DFT results

Within DFT-PBEsol, a neutral Fe vacancy in rhombohedral BiFeO3 [R3c] (40-atom cell, from the pure elements) is found to have a formation enthalpy of 2.22 eV. Within WC, the point defect Zn_{Ni} in nickel (Ni) (1/27 substitution) (remark: doubtful) is found to have a M_tot per cell of 16.04 μB. Within DFT-PBE, the point defect As_{Te} in Ca3CTe [Pm-3m, #221] (12.5% As doping) is found to have a calculated HOMO-LUMO gap of 0.000 eV. Within GFN1-xTB (tight binding), the point defect Sb_{Ge} (site 1 of 2) in GeSi5 [Cm, #8] (16.7% Sb doping) is found to have a calculated largest energy gap near the Fermi level of 0.348 eV and a calculated HOMO-LUMO gap of 0.000 eV. Within PET-MAD-S 1.6 (machine-learned potential), Ge2Si2C [R3m, #160] is found to have a Voigt–Reuss–Hill shear modulus of 58.36 GPa, a Young's modulus (Voigt–Reuss–Hill average) of 145.9 GPa, an elastic stiffness coefficient c11 of 166.4 GPa, an elastic stiffness coefficient c12 of 49.00 GPa, an elastic stiffness coefficient c13 of 57.45 GPa and an elastic stiffness coefficient c33 of 228.2 GPa. The point defect Zr_{Nb} in Li2TaNbO6 [R3, #146] (1/4 substitution) was studied in DFT-PBEsol, where its lattice parameter a equals 5.229 Å, its lattice parameter c equals 14.18 Å, its ⟨d⟩ from the doped site to its 6 NNs equals 2.095 Å and its ΔV_atom/V_atom equals 1.029 %. Within DFT (r2SCAN), the (100) surface of TiPtSi2 [Pmn21] (6.0 Å film) is found to have a ⟨dNN⟩ of 2.491 Å, a slab thickness d between the centres of the outermost atoms of 4.268 Å and a shortest interatomic distance of 2.433 Å. Within GFN1-xTB (tight binding), the point defect Se_{S} (site 3 of 4) in NbW3S8 [P-6m2, #187] (1/24 substitution) is found to have a DOS within ~0.4 eV of EF of 0.257 states/eV per atom. Co2AsSb [Cm, #8] was studied in SevenNet-0 (machine-learned potential), where its Voigt–Reuss–Hill shear modulus equals 39.64 GPa and its Young's modulus (Voigt–Reuss–Hill average) equals 108.3 GPa. a (11-20)-oriented Ni2SbAs surface [P-6m2, #187] (slab thickness = 11.3 Å) was studied in DFT (LDA) (remark: doubtful: it includes the strain energy of another functional's geometry), where its surface formation energy equals 1.22 J/m^2. Within DFT-PBEsol, SiGe5N8 [Pm] is found to have a lattice parameter a of 7.972 Å, a b lattice parameter of 3.054 Å and a lattice parameter c of 7.988 Å. Within PBEsol+D3(BJ), a (11-20)-oriented CuPt-ordered InGaP2 surface (slab thickness = 4.0 Å) is found to have an electron affinity of 3.74 eV. The neutral point defect Si_{i} in SnSi5Ge6 [Pmm2, #25] (24-atom cell, chemical potentials of the pure elements) was studied in PET-OMAD-S (machine-learned potential), where its formation enthalpy equals 2.93 eV. The (110) surface of fluorite-type CoSi2 [Fm-3m] (9.4 Å film) was studied in DFT-PBEsol, where its surface formation energy equals 1.99 J/m^2. AgGaSeTe [P3m1, #156] was studied in DFT-PBEsol, where its formation energy from the elements equals -0.15 eV/atom. Within PBEsol+U, MgZnO2 [P3m1] is found to have a calculated bandgap energy of 2.03 eV. Experimentally, Mg0.5Zn0.5O (alloy) has a band gap of 4.5 eV (film).